PbSnZn2As4 [#40] | GGA-PBEsol | mean atomic volume: 25.7 Å³/atom
Mo2La2C3 [#12], +3% biaxial strain in the (100) plane | SevenNet-0 (machine-learned potential) | mean atomic volume: 16.9 Å³/atom
InPd5Zr4 [#123], -1% uniaxial strain along [110] | MACE-MPA-0 (machine-learned potential) | mean atomic volume: 18.9 Å³/atom
Mg3Nb2O8 [C2/m] | r²SCAN | mean atomic volume: 11.7 Å³/atom
Ta2Hf2S5Se3 [#156], at 6 GPa | rev-vdW-DF2 | mean atomic volume: 19.3 Å³/atom
MnScAsO [#129], spins up-down-up-down | GGA-PBEsol | mean atomic volume: 14.3 Å³/atom
XeC2O4F2 [C2/m], at 1.5 GPa | rVV10 | mean atomic volume: 15.3 Å³/atom
Cd3Au8 [#12] | HSE06 | mean atomic volume: 18.2 Å³/atom